Calculated properties

Formula  Space group  Case  Method  Remark  Result
the Au-rich antiphase boundary on (1 1 1) with displacement vector 1/2[1 0 0] in fluorite AuAl2  -  -  DFT (PBEsol)  not checked against measurements  anti-phase boundary energy with μ_Al set to that of elemental aluminum 0.724 J m-2
Si(110) with adsorbed H covering the rest of the surface  -  band of the bend of SiH bonded to Ge and two Si (2 modes per cell) at the reacting site after the step SiH2Cl* → SiH* + HCl(g) (at two bonded surface atoms (Ge-SiH2Cl and Ge-H)), 1.3 nm² cell  rev-vdW-DF2  the product may have lower forms  intensity-weighted harmonic frequency ΣI_iω_i/ΣI_i 610 cm^-1
β-Si3N4  -  point defect Ge_Si, charge 0  DFT (r2SCAN)  such values missed their lab check; the frozen core may make Si's shifts 10 to 20% too large  initial-state Si 2p core-level binding-energy shift relative to the perfect crystal, averaged over 2 atoms 2.9 Å from the defect center -0.05 eV; initial-state Si 2p core-level binding-energy shift relative to the perfect crystal, averaged over 2 atoms 3.0 Å from the defect center -0.04 eV; initial-state Si 2p core-level binding-energy shift relative to the perfect crystal, averaged over 4 atoms 3.1 Å from the defect center -0.04 eV
amorphous indium gallium zinc oxide with an atomic ratio of In:Ga:Zn = 3:2:1  -  O atom (bonded to 3 In at 2.03 to 2.09 Å), defect-free, quenched sample 1  HSE06 on r2SCAN geometries  such values missed their lab check; a learned potential made the glass  ¹⁷O quadrupolar coupling constant C_Q 5.36 MHz
F2 on clean CoSi2(111) with a Si-Co-Si trilayer termination  -  coverage 0.91 per nm², reacted: split into 2 × F (on Si), 1 F-F bond opened  RPBE  -  shortest F-Si bond length between adsorbate and surface 1.63 Å
Ni on S's site in free-standing monolayer 2H-MoS2  -  -  hybrid DFT (HSE06)  such sites, shapes and spins missed their lab check  net spin polarization N_↑ − N_↓ in the +1 charge state 1 Bohr magnetons; d_min(Ni–Mo) in charge state +1 2.63 Å; atomic charge of Ni by Bader partitioning, total charge +1 0.26 e; d_min(Ni–Mo) in charge state 0 2.54 Å; atomic charge of Ni by Bader partitioning, total charge 0 0.15 e; d_min(Ni–Mo) in charge state -1 2.53 Å
amorphous indium-gallium oxide (1:1 In:Ga)  -  O atom (bonded to 3 In and 1 Ga; 3.03 Å from the defect) at interstitial H (charge -1; as a hydroxyl; nearest metals Ga at 2.4 Å, Ga at 2.4 Å, Ga at 2.6 Å, In at 2.9 Å and In at 3.1 Å)  HSE06 on r2SCAN geometries  such values missed their lab check; a learned potential made the glass; it may ionize in a larger cell; metals trap two of the electrons, and in HSE06 such forms are almost never as stable as charge +1; includes a lasting rearrangement of the glass  ¹⁷O quadrupolar coupling constant C_Q -2.27 MHz
InGaZnO4  P2/m  Cr on Ga's site, Ga and Zn ordered in rows, charge 0, spin 3/2, about Cs symmetry, nucleus: O with 1 Cr at 1.90 Å, 2 Zn at 1.98 Å and 1 Ga at 2.14 Å, 1.9 Å from the atom with the most spin  hybrid DFT (HSE06)  -  p-orbital spin population in the atom's PAW sphere -0.001 electrons